Mo(C6H6)2 adsorbed on a full inhibitor layer of acetic acid (bound by AcOH + OH* → C2H3O2* + H2O; 3.4 per nm²), less one molecule per cell, on amorphous SiO2 with 4.1 OH per nm² (1.45 nm² cell) was studied in HSE06-D3(BJ)//r²SCAN+rVV10 (remark: not checked against measurements; a structure isn't fully relaxed; one patch of a glass that a learned potential made; the slab has a lower form), where its molecular ΔE_ads (negative for binding) equals -0.57 eV.
Within transition-state theory on CCSD(T)//PBE0-D3(BJ) with Lindemann falloff, the gas-phase reaction AlH(CH3)F → AlF + CH4 (remark: the same calculation in ωB97M-V missed its lab check on main-group rates) is found to have a log10(k/s⁻¹) at 300 °C and 100 Pa N₂ of -18.3.
L12 MgAg₃ was studied in HSE06 (remark: not checked against measurements), where its specific Sharvin conductance, (001) plane equals 0.825 ×10¹⁵ S/m², its specific Sharvin conductance, (110) plane equals 0.892 ×10¹⁵ S/m², its specific Sharvin conductance, (111) plane equals 0.874 ×10¹⁵ S/m² and its orientation-averaged ballistic conductance per unit area equals 0.866 ×10¹⁵ S/m².
The reaction [C6H15O3Si]* + MoO2Cl2 → Cl* + [C6H15O3Si]MoO2Cl* at a full inhibitor layer of trimethoxy(propyl)silane (bound by Si(nPr)(OMe)3 → SiC6H15O3* + ½ H2; 1.8 per nm²) on Pt (111), bare (1.67 nm² supercell) was studied in rev-vdW-DF2//r²SCAN+rVV10 (remark: not checked against measurements), where its ΔE, separated reactants → adsorbed products equals -0.60 eV.
Within r²SCAN + T-matrix and Boltzmann transport, Al on Si's site in 3C-SiC [F-43m] (charge -1, no free-carrier scattering) (remark: this method missed its lab check on dopants that give free carriers; the defect's scattering is probably a little low) is found to have a κ_lat(300 K) at a defect concentration of 1×10¹⁷ cm⁻³ of 505 W/m-K, a 300 K lattice thermal conductivity at a defect density of 1E18 cm-3 of 504 W/m-K, a 300 K lattice thermal conductivity at a defect density of 1E19 cm-3 of 496 W/m-K, a lattice thermal conductivity at 300 K for a defect concentration of 1 × 10²⁰ cm⁻³ of 440 W/m-K and a 300 K lattice thermal conductivity at a defect density of 1E21 cm-3 of 296 W/m-K.
aqueous [MoCl6]⁻ (octahedral, doublet) was studied in ωB97M-V/SMD//B3LYP-D4 with no outer waters, where its lowest Mo–Cl bond order (Wiberg) equals 0.75 and its max Wiberg BO for Mo–Cl bonds equals 0.81.
an antiparallel bilayer of SnSe2 in AbC AcB stacking (sites lettered from the bottom, anions in capitals) was studied in HSE06 on r²SCAN+rVV10 geometries (remark: not checked against measurements), where its VBM energy at 0.29 of the Γ→M path referenced to the vacuum level above equals -6.482 eV, its VBM weight on layer 1 from the bottom equals 57 %, its VBM weight on layer 2 from the bottom equals 43 %, its M-valley conduction band edge Ec relative to the vacuum level on the upper side equals -5.165 eV, its proportion of the conduction-band-edge state localised in layer 1 from the bottom equals 39 % and its proportion of the conduction-band-edge state localised in layer 2 from the bottom equals 61 %.
Within r²SCAN on r²SCAN+rVV10 geometries, an O atom (in Cl4HOSi2; bonded to H and Si; donating an H bond to O) of the adsorbed product of the step O-Si(SiCl3)Cl2* + H2O → O-Si(SiCl3)Cl(OH)* + HCl (earlier: Si2Cl6 binds at O-H and loses Cl as HCl; SiCl3 = trichlorosilyl) on amorphous InGaZnO4 with 6.9 OH per nm² (coverage 0.86 per nm²) (remark: one small patch, and a learned potential made the glass; the surface is metastable, as it has a lower form; the product may have lower forms) is found to have a net Bader charge of the oxygen atom in the ground state of -1.50 e, an atoms-in-molecules (AIM) charge on O with the core vacancy present and its charge counted of -0.86 e and a ΔN_Bader of the adsorbate (core-hole state minus ground state, overestimates charge transfer) of 0.15.